First-principles data

NbSn2S6 [#148], atomically thin sheet, 1-layer-thick film by HSE06+D3(BJ) (remark: doubtful: it includes the strain energy of another functional's geometry) -> ΔHf -0.60 eV/atom
Ag2CuAu3I8 [#5] by hybrid DFT (HSE06) (remark: doubtful: it includes the strain energy of another functional's geometry) -> ΔHf -0.22 eV/atom
AgCuS6 [#12] by HSE06+D3(BJ) (remark: doubtful: it includes the strain energy of another functional's geometry) -> ΔHf -0.06 eV/atom
ScAl2Si2 [#164] by DFT (LDA) (remark: doubtful: it includes the strain energy of another functional's geometry) -> ΔHf -0.33 eV/atom
Ba2CuN2 [#139] by DFT-PBEsol -> ΔHf -0.41 eV/atom
SrCaPtAu [#216] by PET-OMAD-S (machine-learned potential) -> ΔHf -0.70 eV/atom
Ni3Au2Zn3 [#115] by PET-OMat-S (machine-learned potential) -> ΔHf -0.14 eV/atom
TaNi2S3 [P21/m] by HSE06+D3(BJ) (remark: doubtful: it includes the strain energy of another functional's geometry) -> ΔHf -0.78 eV/atom
Al2AsN [#8] by DFT-PBEsol -> ΔHf -0.78 eV/atom
Li2TaO3 [#12] by WC (remark: doubtful: it includes the strain energy of another functional's geometry) -> ΔHf -2.40 eV/atom
In2Ga6As3PSb4 [#42] by DFT (LDA) (remark: doubtful: it includes the strain energy of another functional's geometry) -> ΔHf -0.17 eV/atom
BaAu2InSn [#129] by hybrid DFT (HSE06) (remark: doubtful: it includes the strain energy of another functional's geometry) -> ΔHf -0.58 eV/atom
ordered CdSe0.25Te0.75 [#38] by DFT (r2SCAN) -> ΔHf -0.60 eV/atom
HfPd2Cu [#139] by DFT (r2SCAN) -> ΔHf -0.65 eV/atom
Mg2Ge2Se3Te3 [Cm] by WC (remark: doubtful: it includes the strain energy of another functional's geometry) -> ΔHf -0.36 eV/atom
Mg3BN3 [#176] by PBEsol+D3(BJ) (remark: doubtful: it includes the strain energy of another functional's geometry) -> ΔHf -1.19 eV/atom